First-principles data

MoIr (space group P4/mmm); r²SCAN; resistivity at 300 K 7.4 μΩ cm
AlGa2P2Sb (space group Cm), +2% biaxial strain in the (100) plane, other dimensions held; PET-OMAD-S (machine-learned potential); energy relative to the unstrained cell 9.020 meV/atom; mean in-plane stress, positive in tension 3.033 GPa
MgLu2HfO6 (space group R-3); MACE-MPA-0 (machine-learned potential); volume 12.8 Å³ per atom
Zr3C2 (space group C2/m); PET-MAD-S 1.6 (machine-learned potential); volume 16.0 Å³ per atom